{"formula": "parallel bilayer of CdI2-type CaCl2 on InSe in AbbA CaB stacking", "case": "stacking written from the bottom layer up, anion sites capitalized, lattice mismatch fully accommodated by strain", "xc": "DFT-LDA", "remark": "not checked against measurements", "valence band edge referenced to the upper vacuum level [eV]": -6.078, "E_CBM − E_vac (top side) [eV]": -4.423}
{"formula": "a 5-layer stack of BN in Ab Ca Ac Ca Ac stacking", "case": "sites lettered from the bottom, anions in capitals", "xc": "rev-vdW-DF2 with spin-orbit coupling", "remark": "not checked against measurements", "valence band edge vs. the vacuum level above the top surface (at 0.93 of the way along Γ→K) [eV]": -6.032, "wavefunction weight on layer 1 from the bottom at the valence band edge Ev [%]": 0.00, "wavefunction weight on layer 2 from the bottom at the valence band edge Ev [%]": 10, "wavefunction weight on layer 3 from the bottom at the valence band edge Ev [%]": 26, "wavefunction weight on layer 4 from the bottom at the valence band edge Ev [%]": 38, "wavefunction weight on layer 5 from the bottom at the valence band edge Ev [%]": 26}
{"formula": "3-layer stack of GaSe in AbbA BccB CbbC stacking", "case": "atomic planes listed from the bottom, A/B/C for anions and a/b/c for cations", "xc": "r2SCAN+rVV10", "remark": "not checked against measurements", "valence band edge vs. the vacuum level above the top surface (at 0.11 of the way along Γ→K) [eV]": -5.584, "wavefunction weight on layer 1 from the bottom at the valence band edge Ev [%]": 25, "wavefunction weight on layer 2 from the bottom at the valence band edge Ev [%]": 50, "wavefunction weight on layer 3 from the bottom at the valence band edge Ev [%]": 24, "zone-center conduction-band minimum (CBM) measured from the upper-surface vacuum level [eV]": -3.753, "contribution of layer 1 from the bottom to the conduction band minimum [%]": 31}
{"formula": "parallel-stacked bilayer WS2 in AbA BcB registry", "case": "anion sites in capitals, lowest plane first, at a biaxial strain of -2%", "xc": "rev-vdW-DF2 with spin-orbit coupling", "remark": "not checked against measurements", "K-point valence band edge referenced to the upper vacuum level [eV]": -5.657, "wavefunction weight on layer 1 from the bottom at the valence band edge Ev [%]": 1, "wavefunction weight on layer 2 from the bottom at the valence band edge Ev [%]": 99, "conduction band edge at a fraction 0.53 of the path from Γ to K with respect to the vacuum level above the slab [eV]": -4.334, "contribution of layer 1 from the bottom to the conduction band minimum [%]": 59, "contribution of layer 2 from the bottom to the conduction band minimum [%]": 41}
{"formula": "monolayer SnS in the SnS-type structure", "case": "subjected to -4% biaxial strain, after structural optimization of a polar input geometry", "xc": "r2SCAN+rVV10", "remark": "not checked against measurements", "valence band maximum relative to the vacuum above (at 0.74 of the way from Γ to X) [eV]": -4.703, "zone-center conduction-band minimum (CBM) measured from the upper-surface vacuum level [eV]": -3.212}
{"formula": "4-layer MoS2 slab with stacking order AbA-CaC-AbA-BcB", "case": "atomic planes listed from the bottom, A/B/C for anions and a/b/c for cations", "xc": "HSE06 on r2SCAN+rVV10 geometries", "remark": "not checked against measurements", "absolute Γ-point VBM position (referenced to the vacuum above) [eV]": -5.839, "wavefunction weight on layer 1 from the bottom at the valence band edge Ev [%]": 8, "wavefunction weight on layer 2 from the bottom at the valence band edge Ev [%]": 32, "wavefunction weight on layer 3 from the bottom at the valence band edge Ev [%]": 45, "wavefunction weight on layer 4 from the bottom at the valence band edge Ev [%]": 16, "CB edge position (K point) vs. top vacuum level [eV]": -4.319}
{"formula": "bilayer of GaSe-type Ga2SSe (Se-Ga-Ga-S from the bottom) on H-MoTe2 in AbA CbbC stacking", "case": "stacking written from the bottom layer up, anion sites capitalized, lattice mismatch fully accommodated by strain", "xc": "optB86b-vdW", "remark": "not checked against measurements", "valence band edge referenced to the upper vacuum level [eV]": -5.342, "E_CBM − E_vac (top side) [eV]": -4.370}
{"formula": "ML GeS (structure type: SnS)", "case": "uniaxial strain ε = +2% (armchair), other in-plane axis fixed, optimized from a polar initial guess", "xc": "HSE06 on r2SCAN+rVV10 geometries", "remark": "not checked against measurements", "absolute Γ-point VBM position (referenced to the vacuum above) [eV]": -5.600, "conduction band edge at a fraction 0.75 of the path from Γ to Y with respect to the vacuum level above the slab [eV]": -3.144}
{"formula": "α-In2Se3-type Ga2S3 monolayer", "case": "biaxially strained by +1%, initialized in a polar state and then relaxed, six-coordinate metal layer above the four-coordinate one", "xc": "DFT-LDA", "remark": "not checked against measurements", "valence band edge referenced to the upper vacuum level [eV]": -6.996, "E_CBM − E_vac (top side) [eV]": -5.334}
{"formula": "a CuInP2S6-type monolayer of CuInP2Se6", "case": "relaxed from a polar start, dipole pointing up", "xc": "HSE06 on r2SCAN+rVV10 geometries", "remark": "not checked against measurements; another form is lower than the polar one", "absolute Γ-point VBM position (referenced to the vacuum above) [eV]": -6.047, "zone-center conduction-band minimum (CBM) measured from the upper-surface vacuum level [eV]": -3.997}
{"formula": "monolayer PtS2 on monolayer HfS2 (parallel, AbC AbC stacking)", "case": "stacking written from the bottom layer up, anion sites capitalized, lattice mismatch fully accommodated by strain", "xc": "HSE06 on r2SCAN+rVV10 geometries", "remark": "not checked against measurements", "valence band edge vs. the vacuum level above the top surface (at 0.25 of the way along Γ→K) [eV]": -6.829, "wavefunction weight on layer 1 from the bottom at the valence band edge Ev [%]": 24, "wavefunction weight on layer 2 from the bottom at the valence band edge Ev [%]": 76, "conduction band minimum at M relative to the top vacuum level [eV]": -5.119, "contribution of layer 1 from the bottom to the conduction band minimum [%]": 99, "contribution of layer 2 from the bottom to the conduction band minimum [%]": 1}
{"formula": "an SnS-type monolayer of SnTe", "case": "at +2% strain along the armchair axis with the other axis held, relaxed from a polar start", "xc": "HSE06 on r2SCAN+rVV10 geometries", "remark": "not checked against measurements", "valence band maximum relative to the vacuum above (at 0.80 of the way from Γ to X) [eV]": -4.403, "conduction band edge at a fraction 0.83 of the path from Γ to Y with respect to the vacuum level above the slab [eV]": -3.219}